First-principles data

Formula & Case & Method & Remark & Result \\
\hline
substitutional Cl at the O site in amorphous InGaZnO$_{4}$ quenched at 270 K/ps & oxygen position formerly bound to zinc at 1.89, 1.95 and 2.10 Å and indium at 2.17 Å, Fermi level at the bottom of the conduction band, relative to half a molecule each of Cl$_{2}$ and O$_{2}$ & HSE06 (relaxed in HSE06) & a learned potential made the glass; not checked against measurements; one site in one model; includes a lasting rearrangement of the glass & E^f (q = +1) 0.85 eV; E^f (q = -1) 1.47 eV \\
O adatom on Ru(0001) already carrying 5.9 CO species/nm² & A = 1.02 nm² & r²SCAN+rVV10//rev-vdW-DF2 & the same calculation in rev-vdW-DF2 missed its lab check on clean surfaces & E$_{f}$ (vs. H$_{2}$O(g), H$_{2}$(g)) -0.54 eV; change in adsorbate binding energy from the clean surface (positive = weakened, negative = strengthened) 0.18 eV \\
Mo(CO)2(NO) adsorbed on Mo(321) & - & RPBE//rev-vdW-DF2 & the same calculation in rev-vdW-DF2 missed its lab check; some starts fell apart, so it may be short-lived & ΔE$_{form}$, energy zero set by solid Mo and CH$_{4}$, H$_{2}$O, NH$_{3}$ and H$_{2}$ gases 3.72 eV \\